Simulation summary

- SiO2 glass with six Si atoms per OH group (represented by Si36O75H6), one HF molecule, at one cell's lowest site, centred 1.65 Å from the nearest atom of the undisturbed glass, closest contact H to O 1.55 Å: PBE0-D3(BJ) on r²SCAN+rVV10 geometries (remark: not checked against measurements; the glass is a bond-switching model) binding energy of the dissolved species in the host (free gas as zero, negative if bound) -0.61 eV
- cobalt in Fm-3m, cubic, unsupported nanowire of diameter 0.56 nm with its axis along [111], made, 14 atoms per repeat: RPBE on rescaled PBEsol geometries (remark: this method missed its lab check on elements' work functions) WF 3.85 eV
- a 5-layer stack of WSe2 in AbA BcB CaC AcA CbC stacking, sites lettered from the bottom, anions in capitals: rev-vdW-DF2 (remark: not checked against measurements) unit-cell parameter frozen at the single-layer value 3.299 Å, E_b per interface 22.63 meV/Å², electrostatic potential step Δφ across the slab (vacuum above minus below) -159.8 mV, out-of-plane 2D polarisation (positive upwards) -1.415 pC/m
- dizirconium silicide in I4/mcm, tetragonal, 0.2 at.% excess Zr: RPBE + dilute-defect thermodynamics (remark: the same calculation in r2SCAN missed its lab check on diffusion in compounds) Q_eff for basal-plane diffusion via Zr vacancies at 300 °C, E_f + E_m 6.09 eV
- gaseous SnH3(tBu), name: (tert-butyl)trihydridotin: ωB97M-V//ωB97X-D3(BJ) C 2p component of the MO emptied upon vertical ionization 49 %, H 1s component of the MO emptied upon vertical ionization 24 %, Sn 5p component of the MO emptied upon vertical ionization 22 %, hole-orbital RMS radius (vertical ionisation) 2.0 Å
- regular Ga-O bonding site near the all-amorphous interface of Al2O3 on InGaZnO4, 1.1 Å into the amorphous InGaZnO4 from interface 2, total charge 0, reaction: Ga-O + H2 → Ga-H + H-O: HSE06 (remark: one path at one site in one model; may include a change elsewhere in the stack; not checked against measurements) energy change from the isolated neutral site and gaseous H2 to the initial state 1.39 eV, apparent reaction barrier measured from the isolated neutral site and gaseous H2 1.96 eV, E_FS relative to neutral site + H2(g) 1.76 eV
- beta-Si3N4 in P63/m, Ag on Si's site: HSE06 upper limit of the stable charge-state range 1 e, minimum stable charge q_min -3 e
- the gas-phase reaction LiEt → LiH + C2H4: transition-state theory on r²SCAN-D4//PBE0-D3(BJ) (remark: not checked against measurements; the saddle lies below the separated products) decadic logarithm of k∞ in s⁻¹ at a temperature of 200 °C 6.0, decadic logarithm of k∞ in s⁻¹ at a temperature of 300 °C 7.2, decadic logarithm of k∞ in s⁻¹ at a temperature of 400 °C 8.0
- amorphous InGaZnO4 of low density (4.75 g/cm³), O atom (neighbours Ga at 1.84 Å (which has 3 O), Ga at 1.87 Å (4 O), In at 2.34 Å (5 O); 2.59 Å from the defect) at an O vacancy holding two H (charge 0; as two H on metals; the missing O was bonded to 2 In, 1 Ga and 1 Zn; nearest metals In at 2.0 Å, Ga at 2.3 Å, In at 2.5 Å, Zn at 2.5 Å and Zn at 3.4 Å): LAK ΔSCF on r²SCAN geometries (remark: not checked against measurements; a learned potential made the glass) O 1s core-level binding energy shift relative to the O average in the defect-free film 0.11 eV
- gaseous CH3N(CH3)SiH2NHSiH2NH2: ωB97X-D3(BJ) dipole moment μ 0.96 D
- amorphous indium gallium zinc oxide with an atomic ratio of In:Ga:Zn = 3:1:2, Zn atom (neighbours O at 1.95, 1.96, 2.00 and 2.08 Å; nearest metal Zn at 2.97 Å; 2.32 Å from the defect) at interstitial H (charge +1; as a hydroxyl; nearest metals Zn at 2.3 Å, Zn at 2.3 Å, In at 2.6 Å, In at 2.9 Å and In at 3.0 Å): r2SCAN (remark: such values missed their lab check; a learned potential made the glass) ⁶⁷Zn quadrupole coupling C_Q (eQV_zz/h) 27.6 MHz, η_Q 0.19
- the Co adatom on Si-terminated fluorite CoSi2(311), ideal cut, lowest-energy termination: RPBE (remark: not checked against measurements; its lowest form is Si vacancy plus Si adatom plus Co adatom; this ideal face wouldn't be stable in equilibrium) effective energy of formation at 300 °C with respect to the bulk stoichiometric crystal 0.27 eV
- the reaction Al(CH3CH(CH2)CH3)Cl* → AlCl* + CH3CH(CH2)CH3* on Al/Rh-terminated RhAl(110): optB88-vdW//rev-vdW-DF2 (remark: the same calculation in rev-vdW-DF2 missed its lab check) barrier height from the adsorbed reactant to the transition state 0.51 eV
- two-atom system of uncharged Pd and Cs in free space, lowest electronic state found: scalar-relativistic r²SCAN E_HOMO at R = 0.8 Å -2.67 eV, E_HOMO at R = 0.9 Å -2.27 eV, E_HOMO at R = 1 Å -2.50 eV, E_HOMO at R = 1.1 Å -2.69 eV, E_HOMO at R = 1.2 Å -2.84 eV, E_HOMO at R = 1.3 Å -2.92 eV
- B20 CoSi in P213, vacancy of Si: PBEsol (remark: not checked against measurements) P_min, lowest principal value of the elastic dipole tensor P_ij (P > 0 for expansion) -4.0 eV, middle principal value of the elastic dipole tensor P_ij (positive = expands the crystal) -4.0 eV, largest principal value of the elastic dipole tensor (positive for lattice expansion) -3.1 eV
- surface reaction SiH4(ads) + Cl(ads) → SiH3(ads) + HCl(ads) on W(110): rev-vdW-DF2 (remark: this method missed its lab check; only an estimate, as no saddle converged) ΔE‡ from the separately adsorbed reactants 2.12 eV
- CH3N on Mo(110): r²SCAN+rVV10//rev-vdW-DF2 (remark: the same calculation in rev-vdW-DF2 missed its lab check) energy of formation from CH4(g), NH3(g) and H2(g) -0.62 eV
- cubic dititanium carbide, r2SCAN structure: HSE06 ballistic conductance per unit area across the (001) plane 0.259 ×10¹⁵ S/m², ballistic conductance per unit area across the (110) plane 0.267 ×10¹⁵ S/m², ballistic conductance per unit area across the (111) plane 0.281 ×10¹⁵ S/m²
- Ta(OMe)5 adsorbed on α-cristobalite SiO2(101) with 4.9 single silanols per nm², coverage 0.61 per nm², intact: r²SCAN+rVV10 (remark: this method missed its lab check; counts from the monomer, though the vapour can be largely dimers) E_ad (negative values indicate attraction to the surface) -1.42 eV
- amorphous indium gallium zinc oxide with an atomic ratio of In:Ga:Zn = 2:1:3, O atom (bonded to 1 Ga and 2 Zn; 3.12 Å from the defect) at an O vacancy (charge 0; the missing O was bonded to 2 In, 1 Ga and 1 Zn; nearest metals In at 1.9 Å, In at 2.2 Å, Ga at 2.4 Å, Zn at 3.0 Å and Zn at 3.4 Å): LAK on r²SCAN geometries (remark: such values missed their lab check; a learned potential made the glass; includes a lasting rearrangement of the glass) electric quadrupole coupling constant C_Q of the O-17 nucleus 2.87 MHz
- fragmentation of adsorbed AlH(CH3) into AlH and CH3 adspecies on Al-terminated Al3Ti(110): harmonic transition-state theory on RPBE//rev-vdW-DF2 (remark: the saddle is mainly another motion than the bond's breaking) log₁₀ of the forward rate constant k_f (s⁻¹) at 200 °C 6.3, log₁₀ of the forward rate constant k_f (s⁻¹) at 300 °C 7.4, log₁₀ of the forward rate constant k_f (s⁻¹) at 400 °C 8.2, log10 of the reverse rate coefficient in s⁻¹ per surface site at 300 °C, for unit coverages of the reacting species 11.2
- Ru(η5-C5H5)2 adsorbed on clean Cu(100), coverage 0.99 per nm², intact: r²SCAN+rVV10 (remark: this method missed its lab check) E_ad (negative values indicate attraction to the surface) -0.91 eV
- wurtzite AlN doped with Zr (6.25% of cation sites), charge-compensated by cation vacancies (2.08% of cation sites), stress-free, one quasi-random Al44Zr3N48 cell: PBEsol (remark: the same calculation in r2SCAN+rVV10 missed its lab check) k_t^2 13.0 %
- free-standing (101) slab of tetragonal (P42/nmc) Hf0.5Zr0.5O2 with 3 cation layers, indexed on a 3.6 × 3.6 × 5.2 Å cell, Hf and Zr in alternate planes, with 4 H2O taken up on each face per 45 Å² cell: PBEsol on r²SCAN+rVV10 geometries (remark: not checked against measurements; it may have no barrier to the lower form; sensitive to the arrangement of H; only metastable) magnitude of the vacuum-level offset between the two faces 0.02 eV
- c-boron nitride, H at an interstitial site, charge 0, spin 1/2, about C3v symmetry, nucleus: N with 1 H at 1.05 Å and 3 B at 1.52 Å, 2.36 Å from the atom with the most spin: r²SCAN on HSE06 geometries (remark: in a test radical the isotropic part was over 25% off the all-electron value) isotropic part of the nitrogen-14 hyperfine tensor 59.4 MHz, axial part b of the ¹⁴N hyperfine interaction (A∥ = a_iso + 2b) 10.5 MHz
- amorphous In-Ga-Zn oxide (In:Ga:Zn = 3:1:1), O atom (bonded to 2 In, 1 Ga and 1 Zn; 3.15 Å from the defect) at interstitial H (charge +1; as a hydroxyl; nearest metals In at 2.4 Å, In at 2.8 Å, Zn at 2.8 Å, In at 2.8 Å and In at 2.9 Å): r2SCAN (remark: not checked against measurements; a learned potential made the glass; without the cell's charged background, about 0.2 eV higher per unit of positive charge; with the core hole its sign may differ) O 1s binding energy shift without final-state effects, relative to the O average in the defect-free film 0.17 eV, initial-state O 1s core-level shift (CLS) from the same atom's binding energy in the pristine structure -0.01 eV
- hydrolysis of the Zr–N bond by liquid water in the Zr(OH)3-NH2 cluster model of an oxidized zirconium nitride surface, 3 further explicit waters, in pure water, hydrolysis: ωB97M-V/SMD//B3LYP-D4 (remark: this method missed its lab check; the metal has fewer neighbors than in many solids, so may react far more easily than its film; the metal may hold too few waters; ωB97M-V's barriers on metals are below measured ones) electronic part (gas phase) of the Gibbs activation barrier at 25 °C 46.4 kJ mol⁻¹, continuum solvation contribution to the Gibbs energy of activation at 25 °C -0.9 kJ mol⁻¹, vibrational zero-point term in the activation Gibbs energy at T = 25 °C 0.3 kJ mol⁻¹, thermal enthalpy term ΔH‡_therm of the Gibbs energy of activation at 25 °C -2.0 kJ mol⁻¹, entropic contribution (−TΔS‡) to the Gibbs free energy of activation at 25 °C 3.0 kJ mol⁻¹
- uncoated Cu2O(111) substrate, ordered monolayer of the amine C12H27N (R-NH2 → RNH2*, R = dodecyl): r²SCAN+rVV10 on rev-vdW-DF2 geometries (remark: this kind of calculation missed its lab check; a non-stoichiometric surface may be more stable; at one density or more, not every molecule is bonded to the surface; at one density or more, includes a rearrangement of the surface) most favorable packing density by energy per molecule (3.23 or 4.84) 3.23 molecules/nm²
- SiO2 on Si(001) (model 3), Si dangling bond (backed by three Si, a centre of the Pb family) with added OH near the interface, 0.9 Å into the Si from interface 1: HSE06 (remark: one site in one model; shallow levels aren't counted; a lower structure may be missing; includes a wider rearrangement of the stack) defect charge stable across the Si bandgap 0.00 e
- gas-phase reaction MnBr2 → MnBr + Br: a collision-limit estimate on PBE0-D3(BJ) (remark: not checked against measurements) log10(k∞,max/s⁻¹) at 200 °C -25.1, log10(k∞,max/s⁻¹) at 300 °C -17.8, log10(k∞,max/s⁻¹) at 400 °C -12.7
- Ti(NMe2)4 adsorbed on bare Si(100), with buckled dimers (p(2×2)), coverage 0.85 per nm², intact: RPBE-D3//r²SCAN+rVV10 (remark: the same calculation in r2SCAN+rVV10 missed its lab check; partly dissociated, with a bond stretched by over 18%) E_ad (negative values indicate attraction to the surface) -2.89 eV
- amorphous indium gallium zinc oxide with an atomic ratio of In:Ga:Zn = 1:4:1, O atom (bonded to 3 Ga at 1.82 to 2.11 Å), defect-free, quenched sample 2: r2SCAN (remark: such values missed their lab check; a learned potential made the glass) electric quadrupole coupling constant C_Q of the O-17 nucleus 5.99 MHz, η_Q 0.31